Calculated properties

Compound  Case  Method  Remark  Relative Gibbs energy of intermediate 4 (adduct, 25 °C, separated reactants taken as zero) [kJ/mol]  Free energy of intermediate 5 (adduct) at 25 °C with respect to the separated reactants [kJ/mol]  Gibbs energy of the sixth transition state relative to the separated reactants (Si-O breaks and H transfer, 25 °C) [kJ/mol]  Free energy of the product complex with respect to the isolated reactants at 25 °C [kJ/mol]
splitting of Si(OH)F₂-OSiH₃ (model cluster for SiO₂) at its Si–O bond by aqueous HF with two etchant molecules taking part  3 further explicit waters, etchant at 1 mol/L, its parts already together, associative path  ωB97M-V/C-PCM//B3LYP-D4  this method missed its lab check  17.4  -8.1  23.3  -4.0